1. 4H-SiC in P63mc, migration of the tantalum interstitial, path: the lowest for long-range travel within one plane, charge 0: PBEsol (remark: a rival form or path lies close; not checked against measurements) migration volume (positive if pressure raises the barrier) 3.5 Å³
2. C in Fd-3m, F migration by the interstitial mechanism, path: the lowest for long-range travel, charge +1: PBEsol (remark: a change of spin could lower the barrier; the same calculation in r2SCAN missed its lab check) migration volume (positive if pressure raises the barrier) 1.5 Å³, slope of the migration barrier with tensile biaxial strain in the (001) plane (minimum over orientations) -159 meV/%, slope of the migration barrier with tensile biaxial strain in the (001) plane (maximum over orientations) 90 meV/%, slope of the migration barrier with tensile strain under uniaxial stress along [110] (minimum over orientations) -94 meV/%, slope of the migration barrier with tensile strain under uniaxial stress along [110] (maximum over orientations) 184 meV/%